Simulation summary

Fe<sub>3</sub>Co<sub>7</sub> (Amm2), -1% isotropic strain within the (001) plane
functional: EAM (force field)
energy relative to the unstrained cell: 1.607 meV/atom
mean in-plane stress, positive in tension: -2.476 GPa

AlB<sub>5</sub>N<sub>6</sub> (P-62m), +4.5% equibiaxial strain in (0001), other strain components zero
functional: PET-OMAD-S+D3(BJ) (machine-learned potential)
energy relative to the unstrained cell: 105.2 meV/atom
mean in-plane stress, positive in tension: 36.49 GPa